ωB97M-V//ωB97X-D3(BJ) run on gas-phase ligand exchange Co(Me-amd)2 + Al(CH3)3 → Co(Me-amd)(CH3) + Al(Me-amd)(CH3)2, Me-amd: N,N'-dimethylacetamidinate (remark: not checked against measurements) finished: transition-state enthalpy at 298 K relative to the separated reactants, quartet path, step 1 of 2 = -103.5 kJ mol⁻¹
r2SCAN+rVV10 run on silicon-rich amorphous SiN:H containing 13 at.% hydrogen (modeled as Si₅₂N₅₆H₁₆), reaction Si-Si + H2 → Si-H + H-Si of one molecule with one Si-Si bond, for one 2.43 Å bond taken as typical, with Si (coordinated to 3 N and 1 Si, at 91°, 98° and 145° to the bond) displaced from the attacked Si (coordinated to 1 H, 2 N and 1 Si) (remark: barely checked against measurements; the glass is a bond-switching model; other bonds change too; probably about 0.2 eV too low, to judge by coupled cluster on molecules) finished: transition-state energy relative to the gas-phase molecule and pristine glass = 2.23 eV, E_TS − E(lowest state of the molecule beside the bond) = 2.30 eV
r2SCAN with half a core hole run on amorphous In-Zn oxide (In:Zn = 1:5), O atom (neighbours Zn at 1.91 Å (which has 4 O), Zn at 1.93 Å (4 O), In at 2.02 Å (5 O)), defect-free, quenched sample 6, 1 eV broadening, energy scale calibrated to ZnO's measured peak (remark: such values missed their lab check; a learned potential made the glass) finished: O K-edge onset energy (σ = 0.25 Mb) = 531.04 eV, absorption-weighted mean photon energy ⟨E⟩ at the O K edge from 528 to 548 eV = 538.86 eV, O K-edge NEXAFS peak position (1st of 4) = 533.8 eV, energy of the 2nd of 4 peaks in the O K-edge XANES = 537.2 eV, position of the 3rd of 4 oxygen K-edge X-ray absorption peaks = 540.4 eV, energy position of peak 4 of 4 in the O K-edge X-ray absorption near-edge structure = 546.8 eV
DD-RSH-CAM run on macedonite (O₃PbTi), Na on the Pb site (remark: a charge may not be stable; a further charge may be stable; this method missed its lab check) finished: max. stable charge state q = 1 e
DFT-LDA run on a bilayer of PtSSe (Se-Pt-S from the bottom) on ZrS2 sliding from AbC AbC to AbC BcA stacking, sites lettered from the bottom, anions in capitals, strained to a common lattice (remark: not checked against measurements; the LDA lacks long-range dispersion) finished: interlayer binding energy (AbC AbC stacking) = 14.77 meV/Å²
ωB97M(2) with measured sublimation enthalpies run on reaction Pt(CH3)2(cod)(g) + 10 NH3(g) → Pt(s) + 10 HCN(g) + 19 H2(g), cod: 1,5-cyclooctadiene (remark: the same calculation in ωB97M-V missed its lab check) finished: Δ_rH(298 K) = 17.78 eV
HSE06 on r2SCAN geometries run on amorphous oxide of In and Zn in the atomic ratio 1:1, metal atom (of those within 4 Å) whose 1s level changes most at an O vacancy (charge +2) (remark: such values missed their lab check; a learned potential made the glass; some sites include a lasting rearrangement of the glass) finished: magnitude of the ⁶⁷Zn quadrupole coupling constant C_Q, averaged over 17 sites where the metal is Zn = 40.0 MHz, smallest absolute ⁶⁷Zn quadrupole coupling constant C_Q among 17 sites occupied by Zn = 10.5 MHz, maximum magnitude of the ⁶⁷Zn quadrupolar coupling constant C_Q over 17 sites where that atom is Zn = 56.1 MHz, spread (1 s.d.) in the absolute value of the nuclear quadrupole coupling constant C_Q of ⁶⁷Zn among 17 sites where the atom is zinc = 15.9 MHz, site-averaged ⁶⁷Zn quadrupolar coupling magnitude abs(C_Q) over 7 sites bonded to 3 O = 54.3 MHz, site-averaged ⁶⁷Zn quadrupolar coupling magnitude abs(C_Q) over 10 sites bonded to 4 O = 30.1 MHz
HSE06 hybrid DFT run on HfO₄Zr in Pc, No. 7, Al-W pair (Al_Hf–W_Hf), polar orthorhombic phase, Hf and Zr in alternate (001) planes, charge -2, spin 3/2, about C1 symmetry, nucleus: Zr with 7 O at 2.05 to 2.29 Å, 3.42 Å from the atom with the most spin finished: net unpaired spin inside the atomic Voronoi polyhedron = 0.013 electrons, N_s↑ − N_s↓ in the atom's PAW sphere = 0.003 electrons, integrated d spin density inside the atomic PAW sphere = 0.009 electrons
BEEF-vdW on rev-vdW-DF2 geometries run on bare rutile SnO2(110), ordered monolayer of the thiol C12H23F3S (R-SH → RS* + H*, R = 12,12,12-trifluorododecyl, H* on a surface anion), 4.66 molecules per nm², 2 per cell (remark: this kind of calculation missed its lab check; sensitive to the slab's thickness; such changes were mostly too negative; may be far off, as the layer closes the slab's gap) finished: coating-induced work function change Δφ from the vacuum level shift under flat-band conditions = -0.49 eV
HSE06 hybrid DFT run on diamond cubic Si in Fd3̄m, No. 227, Se-Zn pair (Se_Si–Zn_Si), charge +1, spin 1/2, about Cs symmetry, nucleus: Si with 4 Si at 2.35 to 2.36 Å, 3.8 Å from the atom with the most spin, mean of 2 alike, the lower in isotropic coupling's size of 2 such (remark: probably depends on the cell's size) finished: net unpaired spin inside the atomic Voronoi polyhedron = 0.015 electrons, l = 1 component of the spin population in the atom's PAW sphere = 0.007 electrons
DFT (PBEsol) run on (101)/[010] symmetric tilt GB of β-Sn (remark: the same calculation in r2SCAN missed its lab check; may depend on the cell's size; sensitive to the k-points) finished: σ_GB (grain boundary energy) = 0.089 J/m²
DD-r2SCAN run on beta-N₄Si₃ in P6₃/m, No. 176, Ge-vacancy pair (Ge_Si–V_N), ground-state configuration in each charge state (remark: its two charges lie on unlike sites or axes; not checked against measurements) finished: E(+/0) - E_VBM = 3.20 eV, pressure derivative of the (+1/0) level position above the valence-band maximum = -4 meV/GPa, pressure dependence of the (+1/0) level depth below E_C, d(E_C − E_T)/dP = 18 meV/GPa
DFT (PBEsol) run on diffusion of the interstitial O along the coincidence interface of Al-terminated θ-CuAl2(001) with O-terminated α-quartz SiO2(0001), matched at 3:5 surface cells, rotated by 15°, SiO2 strained by 3.5% and -0.4% (remark: the same calculation in r2SCAN missed its lab check; an idealized interface) finished: migration barrier along [010] = 2.08 eV, migration barrier along [1̄00] = 2.08 eV, migration barrier along the easiest direction, referenced to bulk = 0.89 eV, migration barrier in the easiest direction minus the bulk's, plus the segregation energy = -0.11 eV
r2SCAN with HSE06 band edges run on S₃SeZn₄ in P4̄3m, No. 215, Ti on the Zn site, chemically ordered alloy, growth conditions giving the lowest formation energy, Δμ(Ti) = -1.58 eV, Δμ(Zn) = -0.23 eV with respect to elemental Ti and Zn (remark: not checked against measurements) finished: formation energy in the +2 charge state with the Fermi level at the valence band maximum = -1.29 eV, formation energy in the +1 charge state with the Fermi level at the valence band maximum = -0.41 eV, formation energy in the 0 charge state with the Fermi level at the valence band maximum = 1.40 eV, formation energy in the -1 charge state with the Fermi level at the valence band maximum = 5.07 eV, formation energy in the -2 charge state with the Fermi level at the valence band maximum = 8.18 eV, E_form (E_F at midgap) = 1.11 eV
r2SCAN ΔSCF on HSE06 geometries run on a-HfO₂ on a-In₃GaZn₂O₈, Hf atom (bonded to 6 O at 2.04 to 2.24 Å and 1 Hf at 3.73 Å; 2.1 Å from the defect's centre; 6.0 Å into the amorphous HfO2 from the other interface) at an O vacancy (charge 0; 4.4 Å into the amorphous HfO2 from the interface) in a stack (remark: atoms' shifts narrowly missed their lab check; one small model of the interface; the frozen core made Hf's shifts 21% too large in test molecules) finished: Hf 4f XPS peak shift toward higher binding energy from the average position inside the amorphous HfO₂ before the defect is introduced = -0.65 eV
r2SCAN meta-GGA run on P in place of Si at the CoSi(001) (B20) / TiN(111) (N-terminated) coincidence interface, substituting at the Si site of greatest compression, areal density one solute per 1.15 nm², 6:15 cell matching, rotation angle 0°, TiN in-plane strains of 1.5% and -2.4% (remark: not checked against measurements; an idealized interface, with no sites tried inside the TiN; r2SCAN probably overstates its magnetism; may not be fully relaxed; the host has moments that may be an artifact; the interface was relaxed in a higher electronic state) finished: segregation energy relative to a substitutional site in bulk CoSi (negative = favorable segregation) = -0.09 eV
DFT (PBEsol) run on bare InAs(110), band of the In-O stretch of O bonded to In and Mo (mixed with the skeletal bend at Mo bonded to As, Cl and two O; skeletal bend at In bonded to three As and O; one mode per cell) at the reacting site after the step MoO2Cl2 → MoO2Cl* + Cl*, 1.6 nm² cell (remark: not checked against measurements; the product may have lower forms) finished: infrared intensity per cell for polarization perpendicular to the surface = 1.4 km/mol
r2SCAN with HSE06 band edges run on zircon-type O₄SiZr, Ce on the Si site, atoms exchanged with reservoirs of the pure elements (remark: not converged with the cell's size; not checked against measurements) finished: E_form (E_F at midgap) = 2.50 eV, q minimizing the formation energy E_f(q) at E_F = E_g/2 above the VBM = 0.00 e
HSE06 hybrid DFT run on wurtzite AlN, C-Si pair (C_N–Si_Al), charge +1, spin 1/2, about Cs symmetry, nucleus: Al with 3 N at 1.86 to 1.87 Å and 1 C at 2.11 Å, 2.11 Å from the atom with the most spin finished: ²⁷Al quadrupolar coupling constant = 14.0 MHz, quadrupolar asymmetry parameter η_Q = 0.18, net unpaired spin inside the atomic Voronoi polyhedron = 0.076 electrons, N_s↑ − N_s↓ in the atom's PAW sphere = 0.003 electrons, l = 1 component of the spin population in the atom's PAW sphere = 0.033 electrons, integrated d spin density inside the atomic PAW sphere = 0.015 electrons
ωB97X-D3(BJ) (ωB97X-V for some structures) run on gas-phase reaction of WCl₆ with Al(N(CH₃)₂)3 giving W(N(CH₃)₂)Cl₅ and Al(N(CH₃)₂)2Cl by ligand exchange finished: relative entropy ΔS of the singlet TS in step 1 of 2 at 298 K and 1 bar (separated reactants as zero) = -171.4 J/(mol K), ZPE contribution to ΔH‡ referenced to infinitely separated reactants (singlet channel, step 1 of 2) = -0.5 kJ mol⁻¹
r2SCAN ΔSCF on r2SCAN+rVV10 geometries run on aminated m-HfO₂(001) with 3.8 bridging NH₂/nm² and 3.8 bridging OH/nm², W atom (in F5W; bonded to 5 F, and to N and O of the surface) of reacted WF6 (split into F5H2NW (with NH2 from the slab, on Hf and O) and F (on Hf)), adsorbate coverage of 0.95 per nm² (remark: its lab check passed, but had no case like this; the surface is metastable, as it has a lower form; its calibration, in a metal, may not carry over; other products may be lower; less sure, as electrons probably drifted into a level that the hole pulls down; functionals disagree widely; less sure for a transition metal in a compound) finished: E_B(W 4f7/2) (adsorbate-free surface E_vac = 0, calibrated to one experimental line) = 41.35 eV
HSE06 hybrid DFT run on c-BN, C-C pair (C_B–C_N), ground-state configuration in each charge state (remark: not checked against measurements) finished: lowest principal value of the elastic dipole tensor for q = +1, E_F = E_VBM (positive = expansive) = -1.7 eV, P_2 (principal elastic dipole components ordered P_1 ≤ P_2 ≤ P_3, positive = expansive), q = +1, E_F = E_VBM = 2.9 eV, highest principal component of the elastic dipole tensor, P_max (charge state +1, Fermi level at the valence band maximum, positive for expansion of the host) = 3.7 eV
rev-vdW-DF2 on r2SCAN+rVV10 geometries run on amorphous GeSe, reaction Ge-Se + H2O → Ge-OH + H-Se of one molecule with one Ge-Se bond, at one 2.37 Å bond picked as typical, with the attacked Ge bonded to 2 Se and 2 Ge, and the leaving Se to 2 Ge at an angle of 107° to the bond (remark: not checked against measurements; a learned potential made the glass; other bonds change too) finished: pre-reaction complex (PRC) formation energy from the free gas molecule and the empty glass host = 0.53 eV
HSE06 hybrid DFT run on cubic diamond (C), substitutional Ba atom, +2 charge state with 2 unpaired e⁻ (remark: from a small supercell, whose images affect the defect strongly; one k-point may split these falsely by several percent) finished: on-site force constant of Ba along the softest direction = 27.7 eV/Å², middle eigenvalue of the on-site force-constant matrix of Ba = 30.9 eV/Å², largest eigenvalue of the on-site force-constant matrix of Ba = 33.3 eV/Å²
r2SCAN+rVV10 run on initially clean W(110) after adsorption of 3.5 S atoms per nm², reaction 1/2 S2(g) → S(surface), 0.85 nm^2 surface supercell (remark: this method missed its lab check) finished: coverage-averaged reaction energy, 0 → this coverage = -4.20 eV, incremental reaction energy, averaged from 1.2 per nm² up to this coverage = -4.26 eV
r2SCAN on HSE06 geometries run on alpha-Al₂O₃, Cl-F pair (Cl_O–F_O), charge +1, spin 1/2, about C1 symmetry, nucleus: Al with 5 O at 1.80 to 2.20 Å, with the most spin (remark: this charge is never the stable one) finished: ²⁷Al quadrupolar coupling constant = -5.73 MHz, net unpaired spin inside the atomic Voronoi polyhedron = 0.237 electrons
PBEsol at r2SCAN's lattice run on 3C-SiC in F-43m, B on Si's site next to B on Si's site, 3C polytype, charge 0, Cs symmetry, local vibrational mode: the 2nd highest of 4, mostly of atoms other than the defect's B and B, in a phonon gap (remark: its lab check passed, but had no case like this) finished: harmonic frequency ω = 711 cm-1
PBEsol on r2SCAN+rVV10 geometries run on substrate-free ZrO₂ film with a thickness of 8 cation layers, cut parallel to the (011) plane of the polar Pca21 crystal, polar axis along c, 3 HF adsorbed on each surface per 38 Å² cell (remark: not checked against measurements; includes the effect of the field from its faces' net charge; the bare film is only metastable) finished: ΔE per adsorbed HF with respect to the clean film (negative when adsorption is favored) = -1.817 eV
r2SCAN ΔSCF on r2SCAN+rVV10 geometries run on bare Ta(110), surface Ta atom (bonded to 10 Ta, and to 2 Cl and W of the adsorbate; 0.2 Å above the adsorbate-free surface's top heavy atom) beside reacted WCl5 (split into ClW (on Ta) and 4 × Cl (on Ta)), coverage 0.81 per nm² (remark: its lab check passed, but had no case like this; other products may be lower) finished: Ta 4f7/2 BE (vs. E_F, one-point calibration to experiment) = 22.49 eV, Ta 4f7/2 core-level shift with respect to the substrate line = 0.92 eV, ΔBE_initial(Ta 4f7/2) vs. substrate peak = 1.00 eV, core-hole screening contribution to the Ta 4f7/2 BE shift relative to the substrate signal = -0.08 eV
ωB97M-V/SMD//B3LYP-D4 run on the aqueous cleavage of the Si-Ge bond of SiH2(GeH3)-GeH3 (a cluster model of SiGe) by HF with H3O⁺, 3 further explicit waters, etchant at 1 mol/L, its parts already together, associative path (remark: this method missed its lab check) finished: ΔG of the reactant complex vs. separated reactants (25 °C) = 28.3 kJ mol⁻¹, free energy of intermediate 1 (adduct) at 25 °C with respect to the separated reactants = 109.6 kJ mol⁻¹, ΔG(IM2) relative to isolated reactants (bond cleaved, new group on central atom, T = 25 °C) = 128.7 kJ mol⁻¹, ΔG of the product complex vs. separated reactants (25 °C) = -39.4 kJ mol⁻¹
RPBE//rev-vdW-DF2 run on the reaction TaHCp2(NH)* → TaCp2(NH)* + H* on N-terminated ε-TaN(10-11) (remark: this method puts whole depositions too far uphill) finished: ΔE_r (each adsorbed species calculated separately) = -0.54 eV
PBEsol ΔSCF on r2SCAN+rVV10 geometries run on bare zinc-blende ZnS(110), C atom (bonded to 2 O and C) of intact adsorbed acetic acid, adsorbate coverage of 0.82 per nm² (remark: its lab check passed, but had no case like this; less sure, as electrons probably drifted into a level that the hole pulls down) finished: E_B(C 1s) (adsorbate-free surface E_vac = 0, calibrated to one experimental line) = 294.29 eV